DFT results

[r2SCAN with semicore states] low-density a-InGaZnO4 model with ρ = 5.53 g·cm⁻³, O atom (bonded to 2 In and 1 Ga at 1.86 to 2.13 Å), undefected host, quenched structure no. 2 (remark: such values missed their lab check; a learned potential made the glass): ¹⁷O quadrupolar coupling constant C_Q = 4.99 MHz
[r2SCAN+rVV10] Mo(110)/w-AlN(0001)/Mo(110) capacitor in short circuit, 10 cation monolayers, single-domain state, abrupt contacts to body-centred cubic Mo strained onto the film (remark: not checked against measurements): minimum in-plane principal strain applied to the electrode to match the film (positive for tension) = -1.3 %, higher principal epitaxial strain of the electrode on the film (tensile positive) = 0.8 %
[HSE06 + Boltzmann transport with a constant mean free path] Re4YSi2 (P42/mnm), cell and coordinates from the r²SCAN meta-GGA (remark: not checked against measurements): orbital magnetoresistance with the field perpendicular to the current (three-axis average, field × mean free path = 100 T nm) = 1.6 %, orbital magnetoresistance with the field perpendicular to the current (three-axis average, field × mean free path = 1000 T nm) = 57 %, relative resistivity change from orbital motion in a longitudinal magnetic field, averaged over three axes at Bℓ = 100 T nm = 0.86 %, relative resistivity change from orbital motion in a longitudinal magnetic field, averaged over three axes at Bℓ = 1000 T nm = 19 %
[PBEsol ΔSCF on r2SCAN+rVV10 geometries] amorphous SiO2 with 4.1 Si-CH3 groups/nm², Hf atom (in a molecule with no bond to the surface; bonded to 4 N) of intact adsorbed Hf(NEtMe)4, 0.69 nm⁻² coverage (remark: not checked against measurements; one small patch, and a learned potential made the glass; less sure for a transition metal in a compound): Hf 4f7/2 core-level shift with respect to Hf bound to 4 N in gas-phase TEMAH = -0.67 eV
[transition-state theory on r2SCAN+rVV10] amorphous HfO2 with 6.7×10¹⁴ OH/cm², reaction O-H* + Hf(MeCp)2Me(OMe) → O-Hf(MeCp)2Me* + MeOH (Hf(MeCp)2Me(OMe) = methoxo(methyl)bis(methylcyclopentadienyl)hafnium) at a full inhibitor layer of (dimethylamino)trimethylsilane (bound by SiMe3(NMe2) + H* → SiC3H9* + C2H7N; 2.5 per nm²), at a gas pressure of 10 Pa, in a 1.19 nm² simulation cell (remark: not checked against measurements; a surface atom is drawn up, over an unknown barrier; an unconfirmed saddle; one patch of a glass that a learned potential made; with estimated vibrations): log10(net TOF / s⁻¹) at 150 °C, without competing reactions = -23.1, log10(net TOF / s⁻¹) at 250 °C, without competing reactions = -19.4, log10(net TOF / s⁻¹) at 350 °C, without competing reactions = -17.0
[r2SCAN on r2SCAN+rVV10 geometries] methyl-terminated OSG (SiCOH) with Me/Si ≈ 0.67 (Si27C18O45H54 cell), one HCl molecule (remark: not checked against measurements; the glass is a bond-switching model): solution energy at the most stable site (relative to the free gas, negative if bound, median of 5 cells) = -0.24 eV
[transition-state theory on HSE06-D3(BJ)//r2SCAN+rVV10] hydroxylated m-ZrO2(-111), bridging OH coverage 4.5 nm⁻², tricarbonyl(trimethylenemethane)ruthenium adsorbed on a full inhibitor layer of acetylacetone (enol) (bound by Hacac + OH* → C5H7O2* + H2O; 3.0 per nm²), less one molecule per cell,, at a gas pressure of 10 Pa, in a 1.33 nm² simulation cell (remark: not checked against measurements; the reference layer relaxed to a lower form; with estimated vibrations): log₁₀ of the equilibrium fractional surface coverage of the undissociated molecule at 250 °C, reactions excluded = -8.0
[r2SCAN+rVV10] AlN(10-10), with one NH2 on each top Al and one H on each top N, reaction NH2* + aniline → NHPh* + NH3 (surface group's replacement), 0.93 nm² cell: Hirshfeld partial charge of the reacting H at the TS = 0.11 e, top of the slab's occupied states referenced to vacuum after the step once any gaseous product has left = -4.99 eV, E_LUMO of the reacted slab vs. vacuum (any gas-phase product removed) = -1.46 eV, change in slab dipole per cell along the outward normal from before to after the step, once any volatile product has left = -0.19 e Å
[HSE06 (relaxed in HSE06)] substitutional nitrogen impurity (N_O) in amorphous In-Ga-Zn-O of composition In:Ga:Zn = 2:1:1, O site with Ga–O = 1.87 Å and In–O = 2.10, 2.25 Å before defect formation (remark: a learned potential made the glass; not checked against measurements, and a related check on crystals missed; one site in one model): trap depth E_c − E_t (+1/0) = 0.51 eV, trap depth E_c − E_t (0/−1) = 0.73 eV, trap level E_t − E_v (+1/−1) = 1.76 eV, trap level E_t − E_v (+1/0) = 1.87 eV, trap level E_t − E_v (0/−1) = 1.66 eV
[rev-vdW-DF2] cyclo[C(CC)CCC(CH)CHCH](ads) + O(ads) → cyclo[C(C)CCC(CC)CHCH](ads) + OH(ads) on Ru(10-15) (remark: not checked against measurements): ΔE_rxn (species adsorbed separately) = 0.57 eV
[harmonic transition-state theory on optB88-vdW//rev-vdW-DF2] AlH(CH3)2Br* + TiBr3* -> Ti(CH3)Br3* + AlH(CH3)Br* on γ-TiAl(110) with Al termination (remark: the same calculation in rev-vdW-DF2 missed its lab check on barriers; a bond is so stretched that an adsorbate may be little more than its pieces; the path may rise further; the barrier may be far too high, as the path may not begin at the reactant's lowest pose; only an estimate, as no saddle converged): log10(k_f/s⁻¹) at 200 °C, per site at unit coverages = 7.5, log10(k_f/s⁻¹) at 300 °C, per site at unit coverages = 8.2, log10(k_f/s⁻¹) at 400 °C, per site at unit coverages = 8.7
[rev-vdW-DF2] loss of one H atom from adsorbed CH3CCH2 to the Al/Rh-terminated RhAl(110) surface, leaving CH2CCH2* and H* (remark: not checked against measurements): ΔE_rxn (species adsorbed separately) = -0.11 eV
[ωB97M-V//ωB97X-D3(BJ)] the gas-phase ion-pair formation e⁻ + MoH2F2 → MoHF2⁺ + H⁻ + e⁻ (remark: not checked against measurements; a ground state's spin is unsure): thermochemical threshold E_th(0 K) = 10.85 eV
[HSE06 on r2SCAN geometries] amorphous Ga-Zn oxide (Ga:Zn = 5:1), Ga atom (bonded to 5 O; 2.50 Å from the defect) at an O vacancy holding two H (charge +2; as one H on metal and a hydroxyl; the missing O was bonded to 3 Ga; nearest metals Ga at 1.8 Å, Ga at 1.9 Å, Ga at 2.2 Å, Ga at 3.4 Å and Ga at 3.7 Å) (remark: such values missed their lab check; a learned potential made the glass): ⁷¹Ga quadrupole coupling C_Q (eQV_zz/h) = -21.1 MHz
[rev-vdW-DF2//r2SCAN+rVV10] bare molybdenum(110), MoO2Cl2 adsorbed on a full inhibitor layer of acetic acid (bound by AcOH → C2H3O* + O* + ½ H2; 3.9 per nm²), 1.54 nm² supercell (remark: not checked against measurements): molecular adsorption energy (negative if bound) = -1.71 eV
[B2GP-PLYP-D3(BJ)//ωB97X-D3(BJ)] gaseous Co(CO)(NO)(N2), name: carbonyl(dinitrogen)(nitrosyl)cobalt (remark: an electronic state is unsure; not a one-electron transition, so may not be a spectrum's first strong band): IP_vert = 8.23 eV